First-principles data

We ran DFT-PBEsol on monoclinic K2Cd2F2Br3Cl (space group #6) and found that its mixing energy relative to KCdFCl2 and KCdFBr2 in the P21/m structure is 2.275 meV per atom.
When K2Cd2F2BrCl3 (space group Pm) is calculated with DFT-r2SCAN, the mixing energy relative to KCdFCl2 and KCdFBr2 in the P21/m structure is 3.429 meV per atom.